compound	symmetry	system	method	result
C15 Co2Ta	Fd-3m	Al-on-Co substitution (Al_Co), 1 in 16	DFT-PBEsol	density of states within about 0.4 eV of the Fermi energy 1.331 states/eV per atom; total magnetic moment per cell 0.000 μB; max. atomic spin moment ms 0.000 μB
Pt2NiCu2Al7	Cm	-	DFT-r2SCAN	density of states within about 0.4 eV of the Fermi energy 0.397 states/eV per atom; GH 32.47 GPa; Young's modulus (Voigt–Reuss–Hill average) 89.67 GPa; Poisson's ratio νH in the Hill approximation 0.381